Simulation summary

r2SCAN on r2SCAN+rVV10 geometries gives reacted AlMe3 (split into C2H6AlCl (with Cl from the slab, with no bond to the surface) and CH3 (on Si)) on Cl-terminated Si(100)-(2×1) (one Cl per dimer atom) (surface concentration Γ = 0.85 nm⁻²) (remark: other products may be lower) a change in the vacuum energy level from the adsorbate-free to the adsorbate-covered surface of -0.14 eV.
r2SCAN on r2SCAN+rVV10 geometries gives intact adsorbed EtCOOH on amorphous SiO2 with 4.1 OH per nm² (coverage 0.69 per nm²) (remark: one small patch, and a learned potential made the glass; the surface is metastable, as it has a lower form) a change in the vacuum energy level from the adsorbate-free to the adsorbate-covered surface of 0.05 eV.
r2SCAN on r2SCAN+rVV10 geometries predicts that intact adsorbed GaMe3 on bare AlN(10-10) (coverage 1.08 per nm²) (remark: partly dissociated, with a bond stretched by over 18%; at best metastable, as a reacted form is lower) has a change in the vacuum energy level from the adsorbate-free to the adsorbate-covered surface of -0.02 eV.
r2SCAN on r2SCAN+rVV10 geometries gives the adsorbed product of the step Hf(NMe2)3* → Hf(NMe2)2* + NMe2* (earlier: Hf(NMe2)4 dissociates at its bond to NMe2) on bare wurtzite ZnO(10-10) (coverage 0.75 per nm²) (remark: the product may have lower forms) a change in the vacuum energy level from the adsorbate-free to the adsorbate-covered surface of -1.09 eV.
r2SCAN on r2SCAN+rVV10 geometries gives reacted N2O (split into N2 (with no bond to the surface) and OH (with H from the slab, on Si)) on hydrogen-terminated 4H-SiC(0001) with a single Si–H bond on every outermost Si atom (surface concentration Γ = 1.02 nm⁻²) (remark: other products may be lower) a change in the vacuum energy level from the adsorbate-free to the adsorbate-covered surface of -0.22 eV.
r2SCAN on r2SCAN+rVV10 geometries gives the adsorbed product of the step OH* + EtSH → SEt* + H2O on hexagonal La2O3(0001) hydroxylated to 10.0 OH groups/nm² (surface concentration Γ = 0.83 nm⁻²) (remark: one of several forms of this termination; the surface is metastable, as it has a lower form; the product may have lower forms) a change in the vacuum energy level from the adsorbate-free to the adsorbate-covered surface of 0.22 eV.
r2SCAN on r2SCAN+rVV10 geometries gives the adsorbed product of the step OH* + MeSO3H → O3SMe* + H2O on hydroxylated bixbyite In2O3(111) substrate with 3.4 × 10¹⁴ bridging OH groups/cm² (surface concentration Γ = 0.56 nm⁻²) (remark: the product may have lower forms) a change in the vacuum energy level from the adsorbate-free to the adsorbate-covered surface of -0.25 eV.
r2SCAN on r2SCAN+rVV10 geometries predicts that intact adsorbed trisilylamine on bare a-InGaZnO4 (surface concentration Γ = 0.86 nm⁻²) (remark: one small patch, and a learned potential made the glass; at best metastable, as a reacted form is lower) has a change in the vacuum energy level from the adsorbate-free to the adsorbate-covered surface of -0.47 eV.
r2SCAN on r2SCAN+rVV10 geometries gives intact adsorbed Zr(NMe2)4 on α-Al2O3 (0001) (hydroxylated, bridging OH: 15.3 nm⁻²) (surface concentration Γ = 0.73 nm⁻²) a change in the vacuum energy level from the adsorbate-free to the adsorbate-covered surface of 0.31 eV.
r2SCAN on r2SCAN+rVV10 geometries gives reacted MoO2Cl2 (split into Cl2MoO (on Ge and H) and O (on Ge and Si)) on Si0.5Ge0.5(100) surface with OH bound to the Si atom and H to the Ge atom of each dimer, on alternating sides of the row (surface concentration Γ = 0.82 nm⁻²) (remark: one random arrangement of the alloy; other products may be lower) a change in the vacuum energy level from the adsorbate-free to the adsorbate-covered surface of 1.24 eV.
r2SCAN on r2SCAN+rVV10 geometries predicts that reacted SiH4 (split into SiH3 (on O) and H (on Hf)) on bare monoclinic-phase HfO2 (-111) substrate (surface concentration Γ = 0.76 nm⁻²) (remark: other products may be lower) has a change in the vacuum energy level from the adsorbate-free to the adsorbate-covered surface of 0.31 eV.
r2SCAN on r2SCAN+rVV10 geometries predicts that intact adsorbed acetic acid on β-Si3N4(0001) with 6.0 NH2 and 6.0 NH per nm² (coverage 0.67 per nm²) has a change in the vacuum energy level from the adsorbate-free to the adsorbate-covered surface of 0.38 eV.
r2SCAN on r2SCAN+rVV10 geometries predicts that the adsorbed product of the step Ge-H* + MoO2Cl2 → Ge-MoO2Cl* + HCl on H-terminated Ge(100)-(2×1) (one H per dimer atom) (surface concentration Γ = 0.78 nm⁻²) (remark: the product may have lower forms) has a change in the vacuum energy level from the adsorbate-free to the adsorbate-covered surface of 0.46 eV.
r2SCAN on r2SCAN+rVV10 geometries gives the adsorbed product of the step O-H* + O-Ti(NMe2)3* → (O)2Ti(NMe2)2* + HNMe2 (earlier: Ti(NMe2)4 binds at O-H and loses NMe2 as HNMe2) on hydroxylated anatase TiO2(001) slab with 4.7 terminally bound OH per nm² of surface (surface concentration Γ = 0.78 nm⁻²) (remark: the real surface's full reconstruction is left out; the product may have lower forms) a change in the vacuum energy level from the adsorbate-free to the adsorbate-covered surface of -1.00 eV.